Formula	Symmetry	Case	Theory	Remark	Result
V5Te4	No. 87	P = 6 GPa	r²SCAN	doubtful: the run may have ended in a false, metastable or unconverged electronic or spin state	mean atomic volume 19.2 Å^3/atom
ordered YCo2Si0.5Ge0.5	No. 38	in the ferromagnetic phase	r²SCAN	-	calculated energy gap 0.00 eV
Hf2VRu	P4/mmm	-	WC	not the ground state; doubtful: it includes the strain energy of another functional's geometry	formation enthalpy -0.28 eV/atom
ordered Sn0.5Ge0.5Si2C2	No. 8	under biaxial strain of -2.4% in the (010) plane	r²SCAN	-	electronic DOS in a window of about ±0.2 eV centered on the Fermi energy 0.057 states/eV per atom; average in-plane normal stress (+ tensile, − compressive) -9.549 GPa
HgKN3O6	No. 146	-	GGA-PBEsol	-	calculated smallest direct gap 2.013 eV
hexagonal TiBaSe3	-	uniaxial strain ∥ [0001]: -2%	GGA-PBEsol	doubtful	electronic DOS in a window of about ±0.2 eV centered on the Fermi energy 0.396 states/eV per atom
PbSiCSn	No. 25	-	HSE	doubtful	electronic DOS in a window of about ±0.2 eV centered on the Fermi energy 0.233 states/eV per atom
Pd5Sn	Pmmn	-	r²SCAN	-	electronic DOS in a window of about ±0.4 eV centered on the Fermi energy 0.688 states/eV per atom; Voigt–Reuss–Hill shear modulus 48.50 GPa; Hill Young's modulus EH 133.1 GPa; Poisson's ratio νH in the Hill approximation 0.372; isotropic aggregate VP 4.547 km/s; polycrystalline shear wave velocity 2.050 km/s
ordered Hf0.5Zr0.5IrCoTl	No. 115	-	MACE-MPA-0 (machine-learned potential)	-	formation enthalpy -0.19 eV/atom
Ga2NiRh3	No. 164	-	MACE-MPA-0 (machine-learned potential)	-	formation enthalpy -0.50 eV/atom
Ga6As3P2Sb	No. 8	uniaxial strain ∥ [001]: +2%	HSE	-	energy at which optical absorption first reaches 10 per micrometre 1.838 eV; 589 nm reflectivity 40.71 %; refractive index n (λ = 589 nm) 4.383; k (589 nm) 0.771; refractive index n (λ = 193 nm) 1.389; k (193 nm) 2.780
Ga2CoHf	No. 63	under biaxial strain of -1% in the (100) plane	r²SCAN	-	electronic DOS in a window of about ±0.2 eV centered on the Fermi energy 0.430 states/eV per atom; strain energy 2.226 meV/atom; average in-plane normal stress (+ tensile, − compressive) -2.425 GPa
Ga4B3As7	No. 160	-	PET-OMAD-S (machine-learned potential)	-	mean atomic volume 18.6 Å^3/atom
ordered Mg0.25Hg0.75Se0.5Te0.5	No. 156	-	DFT-LDA	doubtful: it includes the strain energy of another functional's geometry	formation enthalpy -0.32 eV/atom
MoMgN2	No. 166	-	SevenNet-0 (machine-learned potential)	-	lowest ω_opt(Γ) (< 0 if imaginary) 160.9 1/cm
YCsO2	No. 194	P = 10 GPa	HSE	-	calculated energy gap 4.22 eV